Simulation summary

V_O near the GeO2/Ge(110) interface, 5.2 Å into the amorphous GeO2 from interface 1, at a site bonded to 2 Ge
functional: HSE
remark: one site in one model; shallow levels aren't counted
stable charge state throughout the Ge band gap: 0.00 e

V_O near the SiO2/Ge(001) interface, 5.3 Å into the amorphous SiO2 from interface 2, at a site bonded to 2 Si
functional: HSE
remark: one site in one model; shallow levels aren't counted
stable charge state throughout the Ge band gap: 0.00 e